First-principles data

Formula & System & Functional & Remark & Preferred charge state in the p-type limit (Fermi level at the In₀.₅Ga₀.₅As VBM) [e] & Stable charge state for the Fermi level at the In₀.₅Ga₀.₅As conduction band minimum [e] \\
\hline
Ga_As defect near the Al₂O₃/In₀.₅Ga₀.₅As(001) interface with cation termination & 8.0 Å into the In0.5Ga0.5As from interface 1, the upper cation-terminated (001) face of In0.5Ga0.5As against Al2O3, at a site bonded to 2 Ga + 2 In & HSE06 & one site in one model; shallow levels aren't counted & 0.00 & -1 \\